Calculations on the In vacancy at the In core of the 60° perfect dislocation in InP (indium phosphide) [F-43m] (Burgers vector 1/2⟨110⟩, line along ⟨110⟩, glide plane (111), core structure: glide set, with a 5/7 ring and a single period, one defect per 16.7 Å of line) with HSE06 on r2SCAN geometries (remark: not checked against measurements; a neighbour fills the vacancy at the core or in the bulk) yield a ground-state charge of the core-segregated defect with E_F at the middle of the band gap of -1 e, a thermodynamically stable defect charge state in bulk, midgap Fermi level of 1 e, an ε(+3/+1) − E_VBM in the bulk of 0.39 eV and an ε(+1/-3) − E_VBM in the bulk of 1.08 eV.
With r2SCAN ΔSCF on r2SCAN+rVV10 geometries, we obtain for a surface Cu atom (bonded to O, and to N of the adsorbate; 0.5 Å below the adsorbate-free surface's top heavy atom) beside intact adsorbed pyridine on clean Cu2O(111) surface (coverage 0.81 × 10¹⁴ cm⁻²) (remark: its lab check passed, but had no case like this; another termination may be more stable; the surface is metastable, as it has a lower form; includes a rearrangement of the slab; its calibration, in a metal, may not carry over; less sure for a transition metal in a compound) a binding energy E_b of the copper 2p3/2 level with respect to the vacuum level of the surface without adsorbates (calibrated to one measured line) of 937.92 eV.